{"formula": "a-Al₂O₃ slab with 7.2 surface OH per nm²", "case": "reaction [C6H6N]* + W(CO)6 → [C6H6N]W(CO)5* + CO at a full inhibitor layer of aniline (bound by aniline + OH* → C6H6N* + H2O; 4.5 per nm²), less one molecule per cell,, A = 1.11 nm², P = 10 Pa", "xc": "transition-state theory on r2SCAN+rVV10", "remark": "not checked against measurements; one patch of a glass that a learned potential made; the slab has a lower form; with estimated vibrations", "log10 of the site-normalised net rate (s⁻¹) at 150 °C, parallel reactions not considered": -17.5, "log10 of the site-normalised net rate (s⁻¹) at 250 °C, parallel reactions not considered": -14.3, "log10 of the site-normalised net rate (s⁻¹) at 350 °C, parallel reactions not considered": -12.1}
{"formula": "a-Si₃N₄ slab terminated by NH₂ (4.3 nm⁻²) and NH (4.3 nm⁻²)", "case": "reaction [C2F3O2]* + MoO2Cl2 → Cl* + [C2F3O2]MoO2Cl at a full inhibitor layer of CF3COOH (bound by CF3COOH + NH2* → C2O2F3* + NH3; 3.4 per nm²), less one molecule per cell,, A = 1.16 nm², P = 10 Pa", "xc": "transition-state theory on r2SCAN+rVV10", "remark": "not checked against measurements; its edge-sharing tetrahedra may be unusually reactive; one patch of a glass that a learned potential made; the slab has a lower form; with estimated vibrations", "log10 of the site-normalised net rate (s⁻¹) at 250 °C, parallel reactions not considered": -10.8, "log10 of the site-normalised net rate (s⁻¹) at 400 °C, parallel reactions not considered": -8.6, "log10 of the site-normalised net rate (s⁻¹) at 550 °C, parallel reactions not considered": -7.1}
{"formula": "a-SiO₂ slab with 4.1 surface OH per nm²", "case": "reaction O-[C4H12NSi]* + MoCp2H2 → O-MoH(C5H5)2* + [C4H12NSi]H (MoCp2H2 = bis(cyclopentadienyl)dihydridomolybdenum) at a full inhibitor layer of bis(dimethylamino)dimethylsilane (bound by SiMe2(NMe2)2 + H* → SiC4H12N* + C2H7N; 2.1 per nm²), A = 1.45 nm², P = 10 Pa", "xc": "transition-state theory on ωB97M-V//r2SCAN+rVV10", "remark": "not checked against measurements; from a constrained structure, not a true saddle; one patch of a glass that a learned potential made; the slab has a lower form; with estimated vibrations", "log10 of the site-normalised net rate (s⁻¹) at 150 °C, parallel reactions not considered": -37.4, "log10 of the site-normalised net rate (s⁻¹) at 250 °C, parallel reactions not considered": -30.4, "log10 of the site-normalised net rate (s⁻¹) at 350 °C, parallel reactions not considered": -25.5}
{"formula": "clean W(110)", "case": "reaction [C2H5S]* + HfCl4 → Cl* + [C2H5S]HfCl3 at a full inhibitor layer of ethanethiol (bound by EtSH → C2H5S* + ½ H2; 6.1 per nm²), A = 1.48 nm², P = 10 Pa", "xc": "transition-state theory on optB88-vdW//r2SCAN+rVV10", "remark": "not checked against measurements; from a constrained structure, not a true saddle; the separated products may be too high; the top may be a constrained point on the way into the layer; with estimated vibrations", "log10 of the site-normalised net rate (s⁻¹) at 150 °C, parallel reactions not considered": -23.1, "log10 of the site-normalised net rate (s⁻¹) at 250 °C, parallel reactions not considered": -18.9, "log10 of the site-normalised net rate (s⁻¹) at 350 °C, parallel reactions not considered": -16.1}
{"formula": "pristine TiN(100)", "case": "reaction PhSH → SH* + C6H5* (PhSH = benzenethiol), A = 1.16 nm², P = 10 Pa", "xc": "transition-state theory on rev-vdW-DF2//r2SCAN+rVV10", "remark": "this method missed its lab check on sticking probabilities; the product can fall back, so it assumes a further step that takes 1 s; with estimated vibrations", "log10 of the site-normalised net rate (s⁻¹) at 150 °C, parallel reactions not considered": -0.9, "log10 of the site-normalised net rate (s⁻¹) at 250 °C, parallel reactions not considered": -3.4, "log10 of the site-normalised net rate (s⁻¹) at 350 °C, parallel reactions not considered": -5.1, "log10 of the site-normalised net rate (s⁻¹) at 450 °C, parallel reactions not considered": -6.3}
{"formula": "bare Cu(111)", "case": "reaction [C6H5N]H* + SiH3(NiPr2) → [C6H5N]SiH3* + HNiPr2 (SiH3(NiPr2) = (diisopropylamino)silane) at a full inhibitor layer of aniline (bound by aniline → C6H6N* + ½ H2; 5.4 per nm²), less one molecule per cell,, 1.48 nm² cell, gas at 10 Pa", "xc": "transition-state theory on r2SCAN+rVV10", "remark": "not checked against measurements; a higher saddle may lie on the way; an unconfirmed saddle; other bonds change too; with estimated vibrations", "log10 of the site-normalised net rate (s⁻¹) at 150 °C, parallel reactions not considered": -17.1, "log10 of the site-normalised net rate (s⁻¹) at 250 °C, parallel reactions not considered": -14.1, "log10 of the site-normalised net rate (s⁻¹) at 350 °C, parallel reactions not considered": -12.0}
{"formula": "clean Co(0001)", "case": "reaction CoCp2 → Co(C5H5)* + C5H5* (CoCp2 = bis(cyclopentadienyl)cobalt) at a full inhibitor layer of (dimethylamino)trimethylsilane (bound by SiMe3(NMe2) → SiC5H14N* + ½ H2; 2.0 per nm²), less one molecule per cell,, A = 1.47 nm², P = 10 Pa", "xc": "transition-state theory on r2SCAN+rVV10", "remark": "not checked against measurements; from a constrained structure, not a true saddle; the inhibitors move aside, over an unknown barrier; with estimated vibrations", "log10 of the site-normalised net rate (s⁻¹) at 150 °C, parallel reactions not considered": -2.6, "log10 of the site-normalised net rate (s⁻¹) at 250 °C, parallel reactions not considered": -2.1, "log10 of the site-normalised net rate (s⁻¹) at 350 °C, parallel reactions not considered": -2.0}
{"formula": "amorphous HfO2 with 6.7 OH per nm²", "case": "reaction [C4H4N]* + Hf(NMe2)4 → NMe2* + [C4H4N]Hf(NMe2)3 (Hf(NMe2)4 = tetrakis(dimethylamido)hafnium) at a full inhibitor layer of pyrrole (bound by pyrrole + OH* → C4H4N* + H2O; 3.3 per nm²), 1.19 nm² cell, gas at 10 Pa", "xc": "transition-state theory on optB88-vdW//r2SCAN+rVV10", "remark": "not checked against measurements; from a constrained structure, not a true saddle; in the adsorbed product the ligand only bridges to the surface; one patch of a glass that a learned potential made; other bonds change too; the constraint may raise the top; with estimated vibrations", "log10 of the site-normalised net rate (s⁻¹) at 150 °C, parallel reactions not considered": -11.9, "log10 of the site-normalised net rate (s⁻¹) at 250 °C, parallel reactions not considered": -11.1, "log10 of the site-normalised net rate (s⁻¹) at 350 °C, parallel reactions not considered": -10.5}
{"formula": "Cu₂O(100) slab with 5.6 bridge-bonded OH per nm² (native Cu oxide model)", "case": "reaction C4H10O3P* + H2O → BuPO3H2 + OH* at a full inhibitor layer of butylphosphonic acid (bound by BuPO3H2 + OH* → PC4H10O3* + H2O; 5.6 per nm²), A = 1.43 nm², P = 10 Pa", "xc": "transition-state theory on optB88-vdW//r2SCAN+rVV10", "remark": "r2SCAN+rVV10 missed its lab check on layers' densities and losses; a higher saddle may lie on the way", "log10 of the site-normalised net rate (s⁻¹) at 150 °C, parallel reactions not considered": -13.8, "log10 of the site-normalised net rate (s⁻¹) at 250 °C, parallel reactions not considered": -11.0, "log10 of the site-normalised net rate (s⁻¹) at 350 °C, parallel reactions not considered": -9.1, "log10 of the site-normalised net rate (s⁻¹) at 450 °C, parallel reactions not considered": -7.7}
{"formula": "bare C54-TiSi2(001)", "case": "reaction MoOF4 → MoOF3* + F*, 1.57 nm² cell, gas at 10 Pa", "xc": "transition-state theory on r2SCAN+rVV10", "remark": "this method missed its lab check on sticking probabilities; a lower, reacted state exists; an upper limit; no saddle was found; other bonds change too; the slab has a lower form", "log10 of the site-normalised net rate (s⁻¹) at 150 °C, parallel reactions not considered": 4.3, "log10 of the site-normalised net rate (s⁻¹) at 250 °C, parallel reactions not considered": 4.2, "log10 of the site-normalised net rate (s⁻¹) at 350 °C, parallel reactions not considered": 4.2, "log10 of the site-normalised net rate (s⁻¹) at 450 °C, parallel reactions not considered": 4.2}
{"formula": "clean Mo(110)", "case": "reaction C2H5O* + H2O → EtOH + OH* at a full inhibitor layer of ethanol (bound by EtOH → C2H5O* + ½ H2; 5.9 per nm²), A = 1.54 nm², P = 10 Pa", "xc": "transition-state theory on optB88-vdW//r2SCAN+rVV10", "remark": "r2SCAN+rVV10 missed its lab check on layers' densities and losses; a barrierless path may exist; includes a rearrangement of the surface; the loss may only thin the layer; the reference surface relaxed to a lower form", "log10 of the site-normalised net rate (s⁻¹) at 150 °C, parallel reactions not considered": 2.0, "log10 of the site-normalised net rate (s⁻¹) at 250 °C, parallel reactions not considered": 2.7, "log10 of the site-normalised net rate (s⁻¹) at 350 °C, parallel reactions not considered": 3.1, "log10 of the site-normalised net rate (s⁻¹) at 450 °C, parallel reactions not considered": 3.3}
{"formula": "bare Ru(0001)", "case": "reaction CoCp(CO)2 → C7H4CoO2* + H* (by C-H scission; CoCp(CO)2 = dicarbonyl(cyclopentadienyl)cobalt) at a full inhibitor layer of butanethiol (bound by BuSH → C4H9S* + ½ H2; 5.7 per nm²), 1.57 nm² cell, gas at 10 Pa", "xc": "transition-state theory on rev-vdW-DF2//r2SCAN+rVV10", "remark": "not checked against measurements; a higher saddle may lie on the way; an unconfirmed saddle; assumes that the H is carried off; the inhibitors move aside, over an unknown barrier; with estimated vibrations", "log10 of the site-normalised net rate (s⁻¹) at 150 °C, parallel reactions not considered": -35.5, "log10 of the site-normalised net rate (s⁻¹) at 250 °C, parallel reactions not considered": -29.1, "log10 of the site-normalised net rate (s⁻¹) at 350 °C, parallel reactions not considered": -24.6}
{"formula": "hydroxylated monoclinic ZrO2(-111), with 4.5 bridging OH per nm²", "case": "reaction O-H* + HfCl4 → O-HfCl3* + HCl at a full inhibitor layer of aniline (bound by aniline + OH* → C6H6N* + H2O; 2.3 per nm²), 1.33 nm² cell, gas at 10 Pa", "xc": "transition-state theory on ωB97M-V//r2SCAN+rVV10", "remark": "not checked against measurements; an unconfirmed saddle; the separated products may be too high; with estimated vibrations", "log10 of the site-normalised net rate (s⁻¹) at 150 °C, parallel reactions not considered": 4.2, "log10 of the site-normalised net rate (s⁻¹) at 250 °C, parallel reactions not considered": 4.1, "log10 of the site-normalised net rate (s⁻¹) at 350 °C, parallel reactions not considered": 4.1}